Within r2SCAN with a full core hole, an O atom (neighbours Ga at 1.80 Å (which has 4 O), Zn at 1.91 Å (4 O), In at 2.18 Å (5 O)) in a-InGaZnO$_4$ (quenched structure 1, no defects, broadening of 1 eV, energy axis shifted so the ZnO peak matches experiment) (remark: not checked against measurements; a learned potential made the glass) is found to have an O K-edge XANES peak height (absolute cross section, peak 1 of 3) of 0.99 Mb, an absolute height of the 2nd of 3 peaks in the oxygen K-edge absorption spectrum of 0.83 Mb and a maximum cross-section of the 3rd of 3 peaks in the O K-edge absorption spectrum of 0.40 Mb.